First-principles data

* bare ruthenium(0001), reaction Ru(tmm)(CO)3 → Ru(tmm)(CO)2* + CO* (Ru(tmm)(CO)3 = tricarbonyl(trimethylenemethane)ruthenium) at a full inhibitor layer of HCOOH (bound by HCOOH → CHO2* + ½ H2; 7.6 per nm²), less one molecule per cell,, 1.57 nm² cell: r²SCAN+rVV10 (remark: not checked against measurements; the inhibitors move aside, over an unknown barrier) reaction energy (from the separated reactants to the adsorbed products) -0.49 eV
* bixbyite diindium trioxide (Ia-3), F_O defect, charge +1, atom: In with 5 O at 2.12 to 2.17 Å and 1 F at 2.29 Å, 2.3 Å from the defect: PBEsol ΔSCF on r²SCAN geometries (remark: such values missed their lab check, which had only other elements) core-level In 3d binding-energy shift (relative to the same site in the perfect crystal) 0.61 eV, core-level In 3d binding-energy shift (relative to the mean over In's sites in the perfect crystal) 0.57 eV
* MoOCl4 adsorbed on Mo(110) precovered with 23.2 B per nm², 1.12 nm² cell: RPBE//rev-vdW-DF2 (remark: the same calculation in rev-vdW-DF2 missed its lab check on clean surfaces; an adsorbed state may be short-lived; it may split as it lands; it binds differently on the clean surface) change in adsorption energy from the clean surface (positive if weaker) 3.20 eV
* unimolecular decomposition of TaO₂Br(g) to TaO₂(g) and Br(g): PBE0-D3(BJ)//ωB97X-D3(BJ) (remark: not checked against measurements) bond dissociation energy at 0 K 3.89 eV
* beta-carborundum, Al_Si defect, charge -1, no free-carrier scattering, 1e20 defects/cm³: r²SCAN + T-matrix and Boltzmann transport (remark: this method missed its lab check on dopants that give free carriers; the defect's scattering is probably a little low) mean phonon-defect scattering rate (2 THz) 0.011 ns⁻¹, mean phonon-defect scattering rate (3 THz) 0.051 ns⁻¹, mean phonon-defect scattering rate (4 THz) 0.18 ns⁻¹, mean phonon-defect scattering rate (6 THz) 1.6 ns⁻¹, mean phonon-defect scattering rate (8 THz) 13 ns⁻¹, mean phonon-defect scattering rate (12 THz) 18 ns⁻¹
* gas-phase reaction Al(CH3O)Cl2 → AlHCl2 + HCHO: rev-vdW-DF2//PBE0-D3(BJ) (remark: not checked against measurements) reaction enthalpy at 298 K 200.3 kJ/mol
* a-SiO₂ with one OH per six Si and one extra Al atom, charge +1, mean over cells: r²SCAN (remark: the glass is a bond-switching model) Bader charge of Al (at the transition state of migration) 1.94 e, net spin moment (at the transition state of migration) 0 μB, distance from Al to its nearest atom (at the transition state of migration) 1.69 Å, strain energy of the glass (at the transition state of migration) 5.35 eV
* gas-phase dissociation SiMe3(OiPr) → SiMe3 + OiPr: ωB97M-V//ωB97X-D3(BJ) (remark: not checked against measurements) bond dissociation energy at 0 K 5.16 eV